DFT results

1. aqueous [Rh(C2H4NO2)(H2O)4]²⁺, octahedral, singlet, ligand bound by 1 amine N and 1 carboxyl O; ligand, in any protonation state: glycinate: B3LYP-D4/C-PCM with no outer waters Rh–O_carboxyl bond distance 1.985 Å, d(Rh–N_amine) 2.021 Å, shortest Rh–OH2 bond length 2.049 Å, maximum Rh–O distance to coordinated water 2.104 Å